Simulation summary

Task: estimate the finite-field PBEsol result for those unreacted Si-H bonds that were held in place (3 per cell) around the step O-H* + HfCl4 → O-HfCl3* + HCl on silicon (100)-(2×1) surface with one OH group and one hydrogen atom per dimer and the groups lined up on one side of the row (1.2 nm² per periodic cell) (remark: not checked against measurements; the product may have lower forms; each bond is taken as a local mode).
Answer: summed IR stretch intensity (after the step, E ⊥ surface) 19 km/mol

Q: What does LAK on r2SCAN geometries give for a Zn atom (bonded to 4 O; 3.91 Å from the defect) at interstitial H (charge -1; as H on metal; nearest metals Zn at 1.6 Å, In at 1.9 Å, In at 3.1 Å, In at 3.3 Å and Zn at 3.5 Å) in amorphous In-Ga-Zn oxide (In:Ga:Zn = 2:1:3) (remark: such values missed their lab check; a learned potential made the glass; usually not the lowest form at this charge)?
A: The ⁶⁷Zn quadrupolar coupling constant C_Q is 22.5 MHz.

Q: What does r2SCAN-D4/SMD//B3LYP-D4 give for the wet-etch step in which F⁻(aq) cleaves the B-O bond of BF₂-OSi(OH)₃ (model cluster for borosilicate glass) (3 additional explicit H₂O, etchant at 1 mol L⁻¹, associative reaction path) (remark: this method missed its lab check; the change with temperature is unreliable; the vibrations don't confirm a saddle)?
A: The log10 of the per-bond transition state theory rate in s⁻¹ at 80 °C in 1 M etchant is -0.5.

Q: What does r2SCAN+rVV10 on rescaled r2SCAN geometries give for a S interstitial defect in titanium trialuminide (TiAl₃) (I4/mmm) (H₂S and H₂ partial pressures of 1 bar each, compound formation neglected) (remark: not checked against measurements)?
A: The common logarithm of the equilibrium S-to-host atom ratio in solid solution at 100 °C is -30.7, the common logarithm of the equilibrium S-to-host atom ratio in solid solution at 400 °C is -18.4 and the common logarithm of the equilibrium S-to-host atom ratio in solid solution at 800 °C is -12.5.

Task: estimate the r2SCAN+rVV10 result for the etch step (*Ge)2(*GeBr)GeBr + MeOH(g) → (*Ge)2(*GeBr)Ge(OCH3) + HBr(g) (MeOH replacing Br) on Ge(100)-(2×1), with one Br on each dimer atom (1.28 nm² cell).
Answer: new Ge-O bond length in the product 1.77 Å

Q: What does PBE0-D3(BJ)//ωB97X-D3(BJ) give for the gas-phase reaction Ru(acac)2(CO) + C6H5OH → RuH(OC6H5)(acac)2(CO) (second reactant: a molecular model of a phenolic hydroxyl; surface modeled: an oxidised carbon mask, or a resist; acac: acetylacetonate) (remark: not checked against measurements; a species has a lower, rearranged form; the path may end in a higher isomer of the product; a species is a high-lying triplet, not what would really form)?
A: The ΔH_rxn at 298 K is 186.9 kJ mol⁻¹.

Task: estimate the rev-vdW-DF2 result for the reaction Mo(CH2CHCH2)Cp(CO)2* → Mo(CH2CHCH2)Cp(CO)* + CO* on Mo(110) precovered with 11.4 O per nm² (slab cell with a surface area of 1.75 nm²) (remark: this method missed its lab check on clean surfaces' barriers; the layer rearranges into a higher form than its reference, and a lower one may exist; the layer has a lower arrangement that the search missed; only an estimate, as no saddle converged).
Answer: reaction barrier measured from the adsorbed reactant 1.12 eV

Task: estimate the harmonic transition-state theory on RPBE//rev-vdW-DF2 result for *AlHF₂ → *AlF₂ + *H on NiAl(100) (Al-terminated).
Answer: log10 kf(200 °C) in s⁻¹ 10.1, log10 kf(300 °C) in s⁻¹ 10.6, log10 kf(400 °C) in s⁻¹ 11.0, lg(k_rev/s⁻¹) at 300 °C, site-normalised, unit coverages 8.6 and log10 of the reactive sticking coefficient at 300 °C 0.0